Relaxed structures from a DFT study of the aqueous cleavage of the Si-O bond of Si(OH)3-OSi(CH3)3 (a cluster model of a silylated oxide or low-k film) by HF; 3 further explicit waters

They can include metastable forms and fragments. Learned potentials proposed many of the starting structures.

The reactants' complex (3 C, 1 F, 19 H, 7 O and 2 Si atoms, singlet), relaxed in B3LYP-D4 in a continuum of water:
32
pbc="F F F"
C 0.482 -2.911 -1.122
Si -0.326 -1.751 0.086
C -0.458 -2.496 1.788
C -1.981 -1.163 -0.53
O 0.683 -0.395 0.175
Si 1.332 0.609 1.276
O 2.192 -0.19 2.417
O 0.036 1.401 1.926
O 2.411 1.616 0.615
F 1.669 3.822 -0.546
O 0.89 0.648 -2.464
O -0.159 2.982 -1.756
O -1.869 2.451 0.193
H 0.592 -2.438 -2.112
H -0.125 -3.823 -1.247
H 1.483 -3.211 -0.771
H -0.872 -1.774 2.51
H 0.525 -2.833 2.157
H -1.128 -3.372 1.765
H -2.47 -0.512 0.213
H -1.874 -0.597 -1.47
H -2.646 -2.021 -0.721
H 1.779 -0.927 2.892
H 0.191 2.021 2.656
H 2.13 2.465 0.179
H -1.271 2.035 0.856
H 0.887 0.214 -1.584
H 0.346 0.078 -3.029
H 0.168 2.098 -2.1
H 0.764 3.44 -1.153
H -2.518 1.765 -0.029
H -0.861 2.769 -1.069

The products' complex (3 C, 1 F, 19 H, 7 O and 2 Si atoms, singlet), relaxed in B3LYP-D4 in a continuum of water:
32
pbc="F F F"
C 1.392 -1.244 1.7
Si -0.294 -0.508 2.017
C -1.61 -1.823 2.089
C -0.268 0.53 3.568
O -0.735 0.471 0.719
Si -0.929 -0.977 -2.593
O -0.711 0.249 -3.664
O -1.901 -0.44 -1.427
O 0.459 -1.648 -2.116
F -1.732 -2.148 -3.353
O 2.446 -0.042 -1.448
O 1.013 2.1 -0.528
O -0.432 2.846 -2.685
H 1.696 -1.882 2.546
H 1.389 -1.862 0.788
H 2.154 -0.456 1.58
H -2.61 -1.378 2.223
H -1.622 -2.421 1.163
H -1.427 -2.507 2.934
H 0.001 -0.084 4.443
H 0.472 1.343 3.484
H -1.255 0.984 3.759
H -0.073 1.118 0.364
H -1.487 -0.096 -0.576
H 1.226 -1.057 -1.848
H -0.117 0.115 -4.42
H 2.005 0.767 -1.088
H 2.923 -0.421 -0.694
H 1.439 2.859 -0.101
H 0.494 2.464 -1.295
H -0.595 1.963 -3.085
H -1.311 3.184 -2.456

An intermediate (3 C, 1 F, 19 H, 7 O and 2 Si atoms, singlet), relaxed in B3LYP-D4 in a continuum of water:
32
pbc="F F F"
C -0.076 -1.601 2.27
Si 0.467 -1.614 0.48
C -0.477 -2.946 -0.427
C 2.311 -1.905 0.413
O 0.088 -0.099 -0.13
Si 0.188 0.635 -1.713
O 0.965 -0.698 -2.356
O 1.088 1.923 -1.085
O -1.5 0.759 -1.788
F 0.262 1.421 -3.296
O 0.718 3.301 1.199
O -3.073 1.798 0.149
O -0.987 1.423 1.584
H 0.449 -0.826 2.851
H 0.15 -2.578 2.729
H -1.16 -1.426 2.367
H -1.559 -2.731 -0.417
H -0.324 -3.92 0.07
H -0.154 -3.041 -1.474
H 2.682 -1.975 -0.62
H 2.563 -2.844 0.935
H 2.85 -1.085 0.918
H 1.171 -0.602 -3.296
H 1.317 2.57 -1.769
H -1.796 1.145 -2.626
H -0.541 0.762 0.905
H 0.973 2.835 0.358
H 1.494 3.246 1.778
H -2.572 1.436 -0.629
H -3.279 2.719 -0.079
H -1.868 1.679 1.131
H -0.37 2.238 1.566

An intermediate (3 C, 1 F, 19 H, 7 O and 2 Si atoms, singlet), relaxed in B3LYP-D4 in a continuum of water:
32
pbc="F F F"
C -2.102 -0.528 -1.017
Si -1.28 0.785 0.014
C -1.75 2.485 -0.575
C -1.621 0.532 1.822
O 0.409 0.567 -0.264
Si 1.915 1.004 0.735
O 1.102 2.369 1.224
O 2.758 0.984 -0.701
O 1.694 -0.432 1.573
F 3.311 1.396 1.653
O 0.305 -2.717 1.047
O 0.951 -0.736 -2.386
O 0.559 -3.275 -1.602
H -3.196 -0.455 -0.893
H -1.789 -1.536 -0.704
H -1.875 -0.409 -2.088
H -2.845 2.609 -0.518
H -1.447 2.63 -1.625
H -1.282 3.272 0.034
H -1.101 1.271 2.447
H -2.705 0.637 1.996
H -1.322 -0.477 2.147
H 1.586 2.9 1.872
H 3.707 1.142 -0.595
H 0.772 -1.863 1.222
H 2.367 -0.597 2.249
H -0.621 -2.549 1.277
H 0.423 -3.112 -0.632
H 0.635 0.037 -1.122
H 0.824 -1.7 -2.163
H -0.288 -3.617 -1.924
H 1.906 -0.618 -2.502
